DFT results

Calculations on one impact of a neutral 50 eV Ar atom on H-terminated Si(100)-(2×1) (one H per dimer atom) (normal incidence, b(H) = 0.35 Å and b(Si) = 0.28 Å, with H 1.4 Å above the top and Si at it, T_s = 0 K) with RPBE on r2SCAN geometries (remark: not checked against measurements; not converged with the k-mesh; one trajectory, not a mean) yield an energy of the relaxed post-impact slab and all outgoing species at rest, relative to the initial slab plus the isolated projectile of 8.69 eV.
With PBEsol on r2SCAN geometries, we obtain for one impact of a neutral 25 eV Ne atom on restructured variant of non-crystalline Si₃N₄ carrying both NH and F (θ = 0°, impact point 0.1 Å from the uppermost Si atom, impact parameter 0.69 Å to an F at +0.6 Å and 0.10 Å to an Si at −0.8 Å relative to the top, T_s = 0 K) (remark: not checked against measurements; one trajectory, not a mean; a learned potential made the glass) an energy of the relaxed post-impact slab and all outgoing species at rest, relative to the initial slab plus the isolated projectile of 3.75 eV.
Calculations on one impact of a neutral 50 eV Ar atom on α-quartz SiO₂(0001), 9.7 geminal silanols/nm², after OH → F exchange of 6.3 per nm² (incident along the normal, aimed at a point 0.1 Å from the highest Si atom, on a line that passes 1.10 Å from F 0.1 Å above the top and 1.50 Å from O 0.4 Å below the top, slab at 0 K) with r2SCAN+rVV10 on r2SCAN geometries (remark: not checked against measurements; one trajectory, not a mean) yield an energy of the relaxed post-impact slab and all outgoing species at rest, relative to the initial slab plus the isolated projectile of 6.88 eV.
With PBEsol on r2SCAN geometries, we obtain for one impact of a neutral 35 eV Ar atom on a-Al₂O₃ with F (reconstructed) (θ_i = 0°, b = 1.32 Å from F at +0.7 Å and 1.45 Å from Al at −0.5 Å relative to the top, T_slab = 0 K) (remark: not checked against measurements; one trajectory, not a mean; a learned potential made the glass) an energy of the relaxed post-impact slab and all outgoing species at rest, relative to the initial slab plus the isolated projectile of 0.56 eV.
With r2SCAN+rVV10 on r2SCAN geometries, we obtain for one impact of a neutral 50 eV Ar atom on fluorinated monoclinic HfO2(-111), with 18.3 F per nm², after adding 6.1 HF per nm² (θ = 0°, impact point 0.1 Å from the uppermost Hf atom, impact parameters 1.11 Å and 1.72 Å to two F atoms at +1.6 Å and +1.2 Å relative to the top, T_s = 0 K) (remark: not checked against measurements; a longer run might end differently; one trajectory, not a mean) an energy of the relaxed post-impact slab and all outgoing species at rest, relative to the initial slab plus the isolated projectile of 3.97 eV.
With PBEsol on r2SCAN geometries, we obtain for one impact of a neutral 15 eV Ar atom on bare amorphous InGaZnO₄ (0° incidence, aimed 0.1 Å from the midpoint of the widest opening between the uppermost atoms, line of flight 1.13 Å from an O atom lying 1.8 Å beneath the top and 1.83 Å from a Zn atom lying 2.4 Å beneath the top, T_slab = 0 K) (remark: not checked against measurements; one trajectory, not a mean; a learned potential made the glass) an energy of the relaxed post-impact slab and all outgoing species at rest, relative to the initial slab plus the isolated projectile of 1.68 eV.
Calculations on one impact of a neutral 35 eV Ar atom on slab of Si₀.₅Ge₀.₅(100)-(2×1) with one Cl at each end of every surface dimer (normal incidence, aimed 0.1 Å from the highest atom (Cl), path passing 0.10 Å from Cl 2.0 Å above the top and 0.75 Å from Ge at the top, slab at 0 K) with r2SCAN+rVV10 on r2SCAN geometries (remark: not checked against measurements; a longer run might end differently; one trajectory, not a mean) yield an energy of the relaxed post-impact slab and all outgoing species at rest, relative to the initial slab plus the isolated projectile of 5.18 eV.
Calculations on one impact of a neutral 50 eV Ar atom on bare germanium (100) with p(2×2) dimer buckling (normal-incidence trajectory aimed 0.1 Å off the centre of the widest gap between topmost atoms, 1.88 Å from Ge 1.6 Å below the top and 0.26 Å from Ge 3.0 Å below the top, slab at 0 K) with PBEsol on r2SCAN geometries (remark: not checked against measurements; not converged with the k-mesh; one trajectory, not a mean; too near zero to tell its sign) yield an energy of the relaxed post-impact slab and all outgoing species at rest, relative to the initial slab plus the isolated projectile of 0.09 eV.
Calculations on one impact of a neutral 5 eV F atom on monolayer of MoS2 (incident along the normal, aimed at a point 0.1 Å from the highest Mo atom, on a line that passes 1.77 Å from S at the top and 1.80 Å from S at the top, slab at 0 K) with RPBE on r2SCAN geometries (remark: not checked against measurements; one trajectory, not a mean) yield a residual energy change of the relaxed slab with the F and everything it emitted, at rest, versus the pristine slab and the isolated projectile of -1.32 eV.
With PBEsol on r2SCAN geometries, we obtain for one impact of a neutral 25 eV Ar atom on uncovered Al(111) substrate (normal incidence, aimed 0.1 Å from the topmost Al atom, impact parameters 0.10 Å to top-layer Al and 1.54 Å to Al lying 2.5 Å below the top, slab temperature 0 K) (remark: not checked against measurements; one trajectory, not a mean) an energy of the relaxed post-impact slab and all outgoing species at rest, relative to the initial slab plus the isolated projectile of 2.66 eV.